First-principles data

We ran HSE06+D3(BJ) on AsBi2SbSe3Te3 in Pm (remark: doubtful: it includes the strain energy of another functional's geometry) and found that its enthalpy of mixing ΔH_mix from the Cm end members Bi2Sb2Se3Te3 and Bi2As2Se3Te3 is 3.096 meV/atom.